## trigonal Bi2TiHf3P2(11-20) surface [P3m1, no. 156], thickness t = 9.4 Å
DFT-r2SCAN results
surface energy γ: 1.49 J m-2

## trigonal Al3Ga3As4Sb2 [P3m1, no. 156], neutral As-on-Sb antisite defect (next to 3 Al and 1 Ga), 48-atom cell, chemical potentials of the pure elements
DFT-PBEsol results
E_form: -0.72 eV

## K2ZnBr4 [P21/m], Cu substituting for Zn, 25% Cu
DFT (LDA) results
total spin magnetic moment of the cell: 1 μB
maximum local spin moment: 0.409 μB

## tetragonal ZrYN2(110) surface [P4/mmm, no. 123], thickness t = 4.7 Å
DFT-HSE06 results
electronic density of states near the Fermi level (within about 0.2 eV): 0.385 states/eV per atom